WC predicts that Mg3CuAl3Ge2 (P-62m, no. 189) has a D(E) averaged from about 0.2 eV below to about 0.2 eV above E_F of 0.302 states/eV per atom.

PET-OMat-S+D3(BJ) (machine-learned potential) gives AsSeCl (C2/m, no. 12) a cell volume per atom of 24.3 A^3/atom.